First-principles data

In3Ga5Se8 (Cm, #8), nanosheet, 2-layer | PBE+D3 (remark: doubtful) | ionization energy: 5.45 eV
Sn4As3P (Pm-3m, #221), neutral vacancy on the arsenic sublattice, 32-site supercell, all Δμ = 0 relative to the elemental phases | PBE | energy of formation: 0.90 eV